Calculated properties

| formula | case | theory | remark | min E$_{seg}$ vs. interstitial solute in bulk Ir (E$_{seg}$ < 0: segregation favored) [eV] |
|---|---|---|---|---|
| C at the coincidence interface of Ir(111) with TiN(001) | one solute atom per 1.02 nm², matched at 16:11 surface cells, rotated by 4.3°, TiN strained by 3.6% and 0.3% | RPBE | not checked against measurements; an idealized interface, with no sites tried inside the TiN | -2.15 |